Computed values

formula & system & theory & remark & result \\
\hline
an N dangling bond (backed by two Si) with added H near the interface of nitrided SiO2 on Si(110) & 0.2 Å into the Si from interface 2 & HSE06 & one site in one model; the defect moves or rebonds away from this site; a lower structure may be missing; this method missed its lab check & dissociation energy for release of a free H atom, defect charge q = 0 in both initial and final states 3.41 eV; E_bind (isolated H atom reference, EF = E_VBM(Si), > 0 if bound) 2.82 eV; BE relative to gas-phase atomic H (EF = (EC + EV)/2 of Si, positive = favorable binding) 3.39 eV; hydrogen binding energy referenced to the free atom for a Fermi level at the silicon conduction band edge (positive when bound) 3.41 eV \\
wurtzite ZnO with 16.7% Mg on the cation sublattice & Zn40Mg8O48 SQS (one configuration), (0001) film strained biaxially by 0%, homogeneous +P to -P or reverse switching through the layered hexagonal structure & r2SCAN & - & half the switched polarization along c 83.6 μC/cm2 \\
Mn impurity at the Σ9 (114)[1-10] symmetric tilt grain boundary in body-centered cubic Mo & areal solute density 1/0.84 nm⁻² & RPBE & only its sign in r2SCAN was checked against measurements & Δ(2γ_int) per solute atom in the Rice-Wang model, solute in the as-cleaved position (negative = embrittling) 0.03 eV \\
body-centred cubic Mo(110) / melt-quenched MoO2 / body-centred cubic Mo(110) structure with a MoO2 thickness near 14 Å & energetically most favorable of 3 small supercell samples, bottom-to-top layer order, in-plane alignment with close-packed rows parallel & PBEsol + Landauer transport & the same calculation in r2SCAN missed its lab check on sharp joins of pure metals; a learned potential made the glass; its magnetic state is unsure & RA 12.9 fΩ m²; mean electron reflection probability 93.9 %; specific Landauer conductance (per unit area) 0.07254 ×10¹⁵ S/m² \\